When Si_2O≡Si dangling bond near the Si(001)/HfO2 interface (0.6 Å into the Si from interface 2, the lower (001) face of Si against HfO2, total charge 0, reaction: Si• + H2O → Si-OH + H) is calculated with RPBE (remark: one path at one site in one model; the released atom ends up bonded, not free; the start was held apart, and is no minimum; the path dips below its start; not checked against measurements), the energy of the reaction-path starting point relative to the neutral dangling bond and H2O at infinite separation is 0.45 eV.